DFT results

* bare monoclinic-phase ZrO2 (-111) substrate, surface Zr atom (bonded to 6 O and H; 0.9 Å below the adsorbate-free surface's top heavy atom) beside intact adsorbed SiHCl3, coverage 0.75 × 10¹⁴ cm⁻²: HSE06 ΔSCF on r²SCAN+rVV10 geometries (remark: its lab check passed, but had no case like this; at best metastable, as a reacted form is lower; less sure for a transition metal in a compound) ΔEB(Zr 3d5/2) relative to the substrate line -0.30 eV